HSE06 gives C on O's site next to Sr on Hf's site in monoclinic HfO2 [P21/c] (charge -1, spin 1/2, on the O site with 3 Hf at a mean 2.08 Å, about C1 symmetry, nucleus: O with 1 C at 1.47 Å and 3 Hf at 2.19 to 2.24 Å, 1.47 Å from the atom with the most spin) a principal ¹⁷O hyperfine value (smallest in size) of 0.62 MHz, a principal ¹⁷O hyperfine value (middle in size) of 2.51 MHz, a principal ¹⁷O hyperfine value (largest in size) of -31.9 MHz and a core-polarization part of the isotropic ¹⁷O hyperfine coupling of 7.73 MHz. HSE06 predicts that a substitutional hafnium impurity at the aluminum site neighboring a substitutional lanthanum impurity at the aluminum site (Hf_{Al}–La_{Al}) in alpha-aluminum(III) oxide [R-3c] (charge 0, spin 1/2, about C3 symmetry, nucleus: O with 2 Al at 1.83 to 1.84 Å, 1 Hf at 2.11 Å and 1 La at 2.48 Å, 2.11 Å from the atom with the most spin, mean of 3 alike) has a principal ¹⁷O hyperfine value (smallest in size) of 1.54 MHz, a principal ¹⁷O hyperfine value (middle in size) of 1.92 MHz, a principal ¹⁷O hyperfine value (largest in size) of -9.14 MHz and a core-polarization part of the isotropic ¹⁷O hyperfine coupling of 1.66 MHz.